DFT results

CsSnGaF6 [#1] by DFT (PBEsol) -> electron band mass 0.91 m₀